First-principles data

C5 Ge7 in R3
functional: DFT-PBEsol
directional harmonic mean hole mass ⟨1/m_h*⟩⁻¹: 0.287 mₑ